Simulation summary

r²SCAN+rVV10//rev-vdW-DF2 predicts that the reaction cyclo[C(C(C)(CH2))CCC(CH2)CHCH]* → cyclo[C(CH2)CCCCHCH]* + CH2CC* on Ru(10-15) (remark: not checked against measurements) has a reaction energy E_rxn, non-interacting separate adsorbates of 0.47 eV.